Computed values

| Crystal | Case | Functional | Remark | E_a from the adsorbed state [eV] | Apparent activation energy (TS relative to the separated reactants) [eV] | Energy barrier of the reverse surface reaction, from adsorbed products [eV] |
|---|---|---|---|---|---|---|
| otherwise clean InN(11-20) | reaction NH3(g) + CH3* → NH2* + CH4(g) (exchange with a surface group; the molecule's H atom bonds to the surface group's C atom, and the rest of the molecule stays on the surface) at a surface In atom, a neighbouring N bears H, 1.40 nm² cell | r2SCAN+rVV10 | not checked against measurements | 1.70 | 0.11 | 0.49 |